According to DFT-HSE06, Hg2Nb2O7 (Fd-3m) has a calculated direct band gap of 2.63 eV and a calculated E_g^SOC of 1.97 eV. As measured, it has a band gap of 1.8 eV.

At the DFT-HSE06 level, Cu3Hf2NaO6 (C2/m) shows a calculated direct band gap of 3.73 eV and a calculated E_g^SOC of 3.68 eV.

At the DFT-HSE06 level, InNaO4Sn (Pmc21) shows a calculated direct band gap of 3.36 eV.

At the DFT-HSE06 level, Ca3F2N2Sr (R-3m) shows a calculated direct band gap of 2.74 eV, a calculated E_g^SOC of 2.72 eV, a volumetric mass density of 3.45 g/cm³ and a signed distance to the hull of all other phases (positive above) of 24 meV/atom.

At the DFT-HSE06 level, GaNa3O5Si (Pna21) shows a calculated direct band gap of 4.86 eV and a calculated E_g^SOC of 4.86 eV.

At the DFT-HSE06 level, BO3Rh (P21/m) shows a calculated direct band gap of 2.90 eV.

At the DFT-HSE06 level, Bi4S12Si3 (I-43d) shows a calculated direct band gap of 2.54 eV.

According to DFT-HSE06, Pb4MgO5 (I-4) has a calculated direct band gap of 0.88 eV.

At the DFT-HSE06 level, Ga3Li3N4 (I-42m) shows a calculated direct band gap of 3.21 eV, a calculated E_g^SOC of 3.21 eV, a volumetric mass density of 4.79 g/cm³ and a signed distance to the hull of all other phases (positive above) of 155 meV/atom.

According to DFT-HSE06, SrB7C2N4H3 (P1) has a calculated direct band gap of 3.49 eV, a calculated E_g^SOC of 3.42 eV, a volumetric mass density of 2.22 g/cm³ and a signed distance to the hull of all other phases (positive above) of 64 meV/atom.

According to DFT-HSE06, Ac2Hf2O7 (Fd-3m) has a calculated direct band gap of 5.94 eV, a calculated E_g^SOC of 5.80 eV, a volumetric mass density of 9.33 g/cm³ and a signed distance to the hull of all other phases (positive above) of -51 meV/atom.

According to DFT-HSE06, In4B9N13 (P-3m1) has a calculated direct band gap of 1.15 eV and a calculated E_g^SOC of 1.15 eV.

According to DFT-HSE06, Ga3TcN4 (Pmn21) has a calculated direct band gap of 1.24 eV and a calculated E_g^SOC of 1.09 eV.

According to DFT-HSE06, HfMgO3 (R-3) has a calculated direct band gap of 6.81 eV, a volumetric mass density of 7.25 g/cm³ and a signed distance to the hull of all other phases (positive above) of 55 meV/atom.

At the DFT-HSE06 level, Ba2CeN6Ti2Y (P-1) shows a calculated direct band gap of 2.04 eV and a calculated E_g^SOC of 1.98 eV.

According to DFT-HSE06, HO3PSn (P-1) has a calculated direct band gap of 4.86 eV and a calculated E_g^SOC of 4.25 eV.

According to DFT-HSE06, Mg4W3TeO16 (C2) has a calculated direct band gap of 4.76 eV, a volumetric mass density of 5.63 g/cm³ and a signed distance to the hull of all other phases (positive above) of 51 meV/atom.

According to HSE06+D3, AsB5P4 (R3m) has a calculated direct band gap of 3.54 eV, a calculated E_g^SOC of 1.65 eV, a volumetric mass density of 3.61 g/cm³ and a signed distance to the hull of all other phases (positive above) of 15 meV/atom.

At the DFT-HSE06 level, La2NSb (C2/c) shows a calculated direct band gap of 0.90 eV and a calculated E_g^SOC of 0.80 eV.

At the DFT-HSE06 level, Li2Mo3Se4 (P1) shows a calculated direct band gap of 2.10 eV and a calculated E_g^SOC of 2.02 eV.

At the DFT-HSE06 level, O6Sn5 (P21/c) shows a calculated direct band gap of 2.51 eV.

At the DFT-HSE06 level, AsCeGeO6 (P312) shows a calculated direct band gap of 3.69 eV and a calculated E_g^SOC of 3.67 eV.

At the HSEsol level, BeCu2GeTe4 (I-4) shows a calculated direct band gap of 1.12 eV, a volumetric mass density of 6.00 g/cm³ and a signed distance to the hull of all other phases (positive above) of -9 meV/atom.

According to DFT-HSE06, GeO2 (Pbca) has a calculated direct band gap of 4.19 eV and a volumetric mass density of 6.02 g/cm³. Measurements on GeO2 (amorphous) find a density of 3.629 g/cm³. Measurements on GeO2 (rutile, P42/mnm) find a band gap of 4.68 eV.

According to DFT-HSE06, H2MgO2Sr2 (I4/mmm) has a calculated direct band gap of 4.63 eV, a calculated E_g^SOC of 4.32 eV, a volumetric mass density of 3.76 g/cm³ and a signed distance to the hull of all other phases (positive above) of 60 meV/atom.

At the DFT-HSE06 level, RaNiC2 (P4/nmm) shows a calculated direct band gap of 0.97 eV.

According to DFT-HSE06, ZnSbO3F (Cm) has a calculated direct band gap of 3.04 eV and a calculated E_g^SOC of 3.04 eV.

At the DFT-HSE06 level, CHf2N4 (P-3m1) shows a calculated direct band gap of 3.90 eV and a calculated E_g^SOC of 3.56 eV.

According to HSEsol, O4ThZr (P21) has a calculated direct band gap of 5.76 eV, a volumetric mass density of 8.36 g/cm³ and a signed distance to the hull of all other phases (positive above) of 116 meV/atom.

According to DFT-HSE06, CaMgNbO6Y (P21) has a calculated direct band gap of 5.49 eV and a calculated E_g^SOC of 5.42 eV.

According to DFT-HSE06, BaSb2Te4 (R-3m) has a calculated direct band gap of 0.74 eV and a calculated E_g^SOC of 0.46 eV.

According to DFT-HSE06, HfO6Sr2Zr (P21/c) has a calculated direct band gap of 5.59 eV and a calculated E_g^SOC of 5.53 eV.